DFT results

alpha-cristobalite SiO2 (101) surface, single silanol coverage 4.9 /nm², reaction O-Co(C5H5)* + HCOOH → O-Co(O2CH)* + CpH (co-reactant's ligand exchange; following O-H* + CoCp2 → O-Co(C5H5)* + CpH; the grafted Co is bonded to one O and one OH of the surface), cell cross-section 1.63 nm² parallel to the surface | HSE06-D3(BJ)//r2SCAN+rVV10 (remark: not checked against measurements; its electronic state is in doubt; the reference surface isn't in its lowest form) | adsorption energy before reaction (negative if bound): -0.80 eV | reaction energy (from the separated reactants to the separated products): -0.40 eV | reaction energy (from the separated reactants to the separated products, at the best site found): -0.49 eV | reaction energy (from the separated reactants to the adsorbed products, before desorption): -0.59 eV